Calculations on the etch step *Hf + *OH + HF(g) + HF(g) → *Hf-F + HF(g) + H2O(g) (HF turning OH into H2O, with a second HF as the proton's relay) on hydroxylated monoclinic HfO2(-111), with 2.3 terminal OH, 2.3 bridging OH and 2.3 H2O per nm² (1.31 nm² cell) with HSE06-D3(BJ)//r²SCAN+rVV10 (remark: not checked against measurements; a better way to the gas may need less; the product is barely a minimum) yield an energy required to desorb both product molecules into the gas phase of 2.02 eV.

With ωB97M-V//r²SCAN+rVV10, we obtain for the etch step *Al + *OH + HF(g) + NH3(g) → *Al-F + H2O(g) + NH3(g) (HF turning OH into H2O, with NH3 as the proton's relay) on hydroxylated α-Al2O3(0001), with 15.3 bridging OH per nm² (1.37 nm² cell) (remark: not checked against measurements; a better way to the gas may need less; a surface atom is also pulled from its site) an energy required to desorb both product molecules into the gas phase of 1.64 eV.